DFT results

The band of the symmetric N-C stretch of CH3 bonded to N (2 modes per cell) at the reacting site before the step O-H* + O-Hf(C5H5)(NMe2)2* → (O)2Hf(C5H5)(NMe2)* + HNMe2 (earlier: HfCp(NMe2)3 binds at O-H and loses NMe2 as HNMe2) on OH-terminated amorphous SiO2 (4.1 OH nm⁻²) (simulation cell of 1.5 nm²) was studied in rev-vdW-DF2 (remark: one small patch, and a learned potential made the glass), where its mean length of the bonds involved in the stretch equals 1.466 Å. Ir(CH2CHCH2)(CO)3/Ir(100) was studied in detailed balance with unit sticking on r2SCAN+rVV10//rev-vdW-DF2 (remark: the same calculation in rev-vdW-DF2 missed its lab check on binding energies), where its log₁₀ of the desorption rate coefficient in s⁻¹ at 200 °C equals -41.3, its log₁₀ of the desorption rate coefficient in s⁻¹ at 300 °C equals -30.7 and its log₁₀ of the desorption rate coefficient in s⁻¹ at 400 °C equals -23.2. An ordered monolayer of the carboxylic acid C7H5F9O2 (R-COOH → RCOO* + ½ H2, R = 1H,1H,2H,2H-perfluorohexyl) on bare (0001)-oriented cobalt surface (2.72 × 10¹⁴ molecules/cm², 1 per cell) was studied in BEEF-vdW on rev-vdW-DF2 geometries (remark: not checked against measurements; uncertain by about 0.2 μB), where its FM slab spin moment difference, coated minus uncoated equals 0.0 μB per molecule. Within r2SCAN meta-GGA, a Si DB backed by three N atoms near the interface of Si3N4 with the polar faces of Al0.25Ga0.75N (1.0 Å into the amorphous Si3N4 from interface 2, the N face, (000-1), of Al0.25Ga0.75N against Si3N4, total charge 0, reaction: Si-H + NH3 → Si-NH2 + H2) (remark: one path at one site in one model; not checked against measurements) is found to have a forward activation energy of 1.98 eV, a barrier height for the reverse reaction of 1.22 eV and an energy of reaction (final minus initial state) of 0.76 eV. Rh on Zr's site in HfZrO4 (space group P-1) (an ordered alloy) was studied in HSE06 hybrid DFT (remark: less sure for a partly filled d or f shell; the host's gap may be too narrow), where its trap level Et − Ev (+/0) equals 0.93 eV, its trap depth Ec − Et (+/0) equals 4.52 eV, its trap level Et − Ev (0/-) equals 1.79 eV and its trap depth Ec − Et (0/-) equals 3.66 eV. V_O near the orthorhombic Hf0.5Zr0.5O2(100)/amorphous SiO2 interface (1.8 Å into the orthorhombic Hf0.5Zr0.5O2 from interface 1, total charge +2, reaction: H in the O vacancy + H on a nearby anion → the vacancy + H2) was studied in HSE06 hybrid DFT (remark: one path at one site in one model; the vacancy has moved by the end; may include a change elsewhere in the stack; the reactants have a lower arrangement; not checked against measurements), where its energy of reaction (final minus initial state) equals -2.87 eV. Within detailed balance with unit sticking on r2SCAN+rVV10//rev-vdW-DF2, CH3CHCHN(CH3)CH3 on the Ni/Si-terminated NiSi(010) surface (b < a < c setting) (remark: the same calculation in rev-vdW-DF2 missed its lab check on binding energies) is found to have a log₁₀ of the desorption rate coefficient in s⁻¹ at 200 °C of -5.0, a log₁₀ of the desorption rate coefficient in s⁻¹ at 300 °C of -0.7 and a log₁₀ of the desorption rate coefficient in s⁻¹ at 400 °C of 2.3. Mg_2 cluster on the clean InP(110) surface (no chemical reaction with the support) was studied in HSE06+D3(BJ)//r2SCAN+rVV10 (remark: the same calculation in r2SCAN+rVV10 missed its lab check; the flat form isn't level), where its heaped or upright minus flat-lying energy difference equals 0.77 eV. Within rev-vdW-DF2, Co(acac)3 adsorbed on Co/Si-terminated CoSi(100) precovered with 3.8 I per nm² (1.56 nm² cell, acac: acetylacetonate) (remark: the search may have missed a lower arrangement of the layer) is found to have a net charge of the adsorbed species by Bader analysis of -0.66 e, a work function shift upon adsorption of -1.25 eV and a harmonic ν_max of the adsorbate of 3120 cm^-1. A chromium substitutional on germanium in rutile GeO2 (charge -1, spin 3/2, about D2h symmetry, nucleus: Ge with 6 O at 1.86 to 1.94 Å, 3.41 Å from the atom with the most spin, mean of 4 alike) was studied in r2SCAN on HSE06 geometries (remark: the isotropic part lacks core polarization), where its ⁷³Ge isotropic HF parameter a equals -2.12 MHz and its ⁷³Ge dipolar hyperfine constant T (A∥ = a_iso + 2T) equals -0.10 MHz. Within r2SCAN+rVV10, the short-circuited HfN(111)/wz-Ga0.67Sc0.33N(0001)/HfN(111) heterostructure with each electrode terminated by its N plane (8-cation-layer monodomain film, minority cations ordered in zigzag chains, sharp interfaces, NaCl-type HfN electrodes strained to the film lattice, layer index increasing in the direction of the polarization) (remark: not checked against measurements; an electrode reconstructed) is found to have an out-of-plane polar cation–anion displacement δz in cation plane 7 of 0.53 Å and an out-of-plane polar cation–anion displacement δz in cation plane 8 of 0.53 Å. Within harmonic transition-state theory on rev-vdW-DF2, the elementary step SiCl4(ads) → SiCl3(ads) + Cl(ads) on CsCl-structured RuSi(110) terminated by both Ru and Si, at a trimethylenemethane precoverage of 2.1 nm⁻² (0.97 nm² cell, tmm: trimethylenemethane) (remark: this method missed its lab check on clean surfaces' barriers; may be too fast, as any rise to the separated fragments isn't counted; DFT didn't follow the whole path) is found to have a log10(k1/s⁻¹), forward step, T = 200 °C of 5.4, a log10(k1/s⁻¹), forward step, T = 300 °C of 6.6, a log10(k1/s⁻¹), forward step, T = 400 °C of 7.5 and a decadic logarithm of the reactive sticking coefficient at 300 °C in the absence of blocking by the layer of -5.3. the transition state in the aqueous oxidation of the Ge-Si bond of GeH3-SiH3 (a cluster model of SiGe) by ClO⁻ (3 further explicit waters, etchant at 1 mol/L, one-step oxidation; at this point: Ge-O forms, Si-O forms, Ge-Si breaks and O-Cl breaks) was studied in ωB97M-V/SMD//B3LYP-D4, where its Ge(central)–Si(leaving) Wiberg index equals 0.78, its IAO-derived charge of the germanium center equals 0.15 e, its leaving Si atom charge (IAO) equals 0.64 e and its WBI of the forming Ge–O bond equals 0.11. A C atom (in C2F3O2; bonded to 2 O and C) of reacted CF3COOH (split into C2F3O2 (on Zr) and H (on O)) on clean monoclinic ZrO2(-111) surface (adsorption density 0.75 nm⁻²) was studied in PBEsol ΔSCF on r2SCAN+rVV10 geometries (remark: not checked against measurements; other products may be lower; less sure, as electrons probably drifted into a level that the hole pulls down), where its C 1s CLS vs. the C site with 2 O and one C as bonded neighbors in gas-phase CF3COOH equals -2.40 eV. Within HISS, an Al vacancy close to the SiO2/Al0.25Ga0.75N interface for the two polar orientations of Al0.25Ga0.75N (3.1 Å into the Al0.25Ga0.75N from interface 1, the metal face, (0001), of Al0.25Ga0.75N against SiO2, at a site bonded to 4 N, Fermi level at the VBM of Al0.25Ga0.75N, against fcc Al) (remark: one site in one model; a broken-symmetry spin state; a hybrid's energy for a metal is a doubtful reference; not checked against measurements) is found to have a defect formation energy in charge state +1 of 7.86 eV. Within BEEF-vdW on rescaled rev-vdW-DF2 geometries, a single Ni-for-Si substitution 3.4 Å under the mixed Si–Ti termination of TiSi(210) (lattice parameters b < c < a) (remark: the same calculation in rev-vdW-DF2 missed its lab check on pure metals) is found to have a formation energy of substitutional Ni with respect to elemental solid Si and ferromagnetic bulk Ni of 0.86 eV and an E_seg (vs. equivalent site 5.0 Å deep, negative when this site is preferred) of -0.05 eV. Within rev-vdW-DF2 + harmonic transition-state theory, outward S diffusion at the RhSi(011) surface (MnP structure, Si termination) (axes b < a < c, 1.3 S atoms/nm², from its most stable site 2.15 to 4.3 Å deep to that up to 2.15 Å deep) (remark: not checked against measurements; a whole plane shifted sideways, so it may depend on the slab's size; a lower route may have been missed; rough, as the saddle is mainly a motion of other atoms; the saddle leads to a state with a displaced host atom) is found to have a log₁₀ k (T = 200 °C, k in s⁻¹) of -5.7, a log₁₀ k (T = 300 °C, k in s⁻¹) of -2.4 and a log₁₀ k (T = 400 °C, k in s⁻¹) of -0.1. Within HSE06 hybrid DFT, S_i migration in A-type La2O3 (path: the lowest for long-range travel within one plane, charge +2) (remark: a rival form or path lies close; not checked against measurements) is found to have a migration volume (positive if pressure raises the barrier) of 9.8 Å3, a ∂Em/∂ε_biax in the (001) plane, tensile strain positive of 19 meV/%, a minimum strain derivative of the migration barrier over orientations, uniaxial stress along [100] (tensile strain positive) of -122 meV/% and a highest change in migration barrier per unit tensile strain over all orientations, uniaxial stress along [100] of 66 meV/%. An O atom (neighbours Zn at 1.90 Å (which has 5 O), In at 2.13 Å (5 O), In at 2.14 Å (6 O)) in amorphous mixed oxide of indium, gallium and zinc in the atomic proportions 10:1:1 (undefected host, quenched structure no. 5, broadening width 1 eV, energies corrected to reproduce the experimental peak in ZnO) was studied in r2SCAN with a full core hole (remark: not checked against measurements; a learned potential made the glass), where its oxygen K-edge photoabsorption cross section at peak 1 of 5 equals 0.71 Mb, its oxygen K-edge photoabsorption cross section at peak 2 of 5 equals 0.78 Mb, its σ_abs at the 3rd of 5 O K-edge peaks equals 0.66 Mb, its O K-edge XAS intensity at the top of peak 4 of 5 (as a cross section) equals 0.42 Mb and its O K-edge XAS intensity at the top of peak 5 of 5 (as a cross section) equals 0.43 Mb. Within HISS, Mg on Cu's site in Cu2O (space group Pn-3m) (net spin 0 μB at charge +1 and 1 μB at charge 0) (remark: it has rearranged away from the named sites; such barriers missed their lab check, and real ones can be far lower) is found to have a nonradiative electron capture barrier in the Marcus approximation, charge state +1 before capture of 0.20 eV. Within r2SCAN meta-GGA, interstitial vanadium diffusion in tetragonal IrO2 (space group P4_2/mnm, No. 136) (remark: not checked against measurements) is found to have an energy barrier for migration parallel to [001] of 0.13 eV, an activation energy for migration in three dimensions of 1.84 eV and a transition-state solution energy of V, highest saddle, vs. elemental bulk V of -0.58 eV. Se-doped layered hexagonal Zn0.67Mg0.33O, held flat, with Se on 2.08% of anion sites (fully relaxed Zn32Mg16O47Se supercell, one special quasi-random structure) was studied in DFT (PBEsol) (remark: not checked against measurements), where its relative energy with respect to the wurtzite phase equals 75.2 meV per formula unit. Within r2SCAN+rVV10 on rescaled PBEsol geometries, adsorbed atomic N on the (111) surface of Rh (space group Fm-3m) (unreconstructed, with the B step (close-packed, with a triangular microfacet), on the vicinal (332) surface with terraces 12.3 Å wide, one N per 8.0 Å of step) (remark: this method missed its lab check; run without spin, though the metal is nearly magnetic) is found to have an E_terrace − E_step (total energies at the most stable site of each kind, positive if the step is preferred) of -0.09 eV, a change in step energy per unit length on moving N from the terrace to the step of 12 meV/Å, a base-10 logarithm of the occupation of the most favourable step site relative to the most favourable terrace site (dilute Boltzmann approximation, 25 °C) of -1.6, a base-10 logarithm of the occupation of the most favourable step site relative to the most favourable terrace site (dilute Boltzmann approximation, 200 °C) of -1.0 and a base-10 logarithm of the occupation of the most favourable step site relative to the most favourable terrace site (dilute Boltzmann approximation, 400 °C) of -0.7. Within RPBE//rev-vdW-DF2, the deposition reaction ZrBr4 + 2 SiHCl3 + 4 H2 → ZrSi2 + 4 HBr + 6 HCl (solid ZrSi2, all other species gaseous) (remark: this method missed its lab check, putting depositions too far uphill) is found to have an electronic contribution to the reaction energy of 7.92 eV, a ΔG at 200 °C with each gas at 1 bar of 5.89 eV, a ΔG at 300 °C with each gas at 1 bar of 5.48 eV and a ΔG at 400 °C with each gas at 1 bar of 5.07 eV. Within HSE06 on r2SCAN geometries, an O atom (bonded to 1 In and 2 Zn at 1.91 to 2.06 Å) in amorphous mixed oxide of indium, gallium and zinc in the atomic proportions 1:1:2 (quenched sample no. 7, free of defects) (remark: such values missed their lab check; a learned potential made the glass) is found to have a ¹⁷O NMR quadrupolar coupling parameter C_Q of 5.32 MHz. Within DFT-LDA, monolayer CuGaP2Se6 in the CuInP2S6 structure (relaxed from polar initial geometry, dipole pointing upward) (remark: the same calculation in r2SCAN+rVV10 missed its lab check; another form is lower than the polar one) is found to have an upward off-centering of the mobile cation from the layer center of 1.222 Å. Ru54Al36O10 in amorphous form (formed by rapid cooling of the melt) was studied in DFT (PBEsol) (remark: its elements have begun to separate, so it may depend on the cell's size; a learned potential made the glass), where its typical distance from each O atom to its closest O neighbor equals 2.56 Å, its typical O-to-nearest-Al distance equals 1.81 Å, its typical O-to-nearest-Ru distance equals 3.30 Å, its typical distance from each Al atom to its closest Al neighbor equals 2.74 Å, its typical Al-to-nearest-Ru distance equals 2.49 Å and its typical distance from each Ru atom to its closest Ru neighbor equals 2.52 Å. Within DFT-LDA, polar orthorhombic (Pca21) Hf0.5Zr0.5O2 ((011) film at 0% biaxial strain, one quasi-random Hf16Zr16O64 cell, uniform polarization reversal with oxygen crossing the cation planes, through Pbcm) (remark: not checked against measurements) is found to have a polarization reversal barrier of 152.7 meV per formula unit and a spontaneous polarisation along c, taken as half the switched charge of 66.7 μC/cm². Within BEEF-vdW on rev-vdW-DF2 geometries, an ordered monolayer of the alkyne C8H6 (Si-H* + R-C≡CH → Si-CH=CHR*, R = phenyl) on Si(110), with one H on each top Si atom (4.79 molecules per nm², 2 per cell) (remark: not checked against measurements) is found to have an average reaction energy per adsorbate (uncoated surface and gas as reference, negative = favourable) of -2.05 eV. Within r2SCAN on r2SCAN+rVV10 geometries, a wurtzite ZnO (0001) slab model (space group P63mc, 6 cation layers, no substrate) (2×2 supercell, 4 NH2⁻ adsorbed on the positive surface and as many H⁺ on the negative surface per 36 Å² cell) (remark: not checked against measurements; includes the effect of the field from its faces' net charge; the bare film is only metastable) is found to have an adsorption energy ΔE_ads of NH3 on the bare slab, normalized per pair of surface charges added (negative if stabilizing) of -0.867 eV. Within r2SCAN meta-GGA, sodium diffusion by exchange with a vacancy in hexagonal NbN (space group P-6m2, No. 187) (on the Nb sublattice, in a pair with one Nb vacancy) (remark: this method missed its lab check; a structure wasn't relaxed in its final electronic state) is found to have a diffusion activation energy at constant vacancy concentration of 2.05 eV. A Ga atom (bonded to 4 O; 3.97 Å from the defect) at an O vacancy (charge +2; the missing O was bonded to 4 Zn; nearest metals Zn at 2.4 Å, Zn at 2.8 Å, Zn at 3.0 Å, Zn at 3.1 Å and Ga at 3.6 Å) in amorphous mixed oxide of indium, gallium and zinc in the atomic proportions 1:3:6 was studied in r2SCAN meta-GGA (remark: not checked against measurements; a learned potential made the glass; includes a lasting rearrangement of the glass; without the cell's charged background, about 0.2 eV higher per unit of positive charge; with the core hole its sign may differ), where its initial-state Ga 1s core-level binding energy shift relative to the Ga average in the defect-free film equals -0.30 eV and its change in the atom's initial-state Ga 1s binding energy on introducing the defect equals -0.03 eV.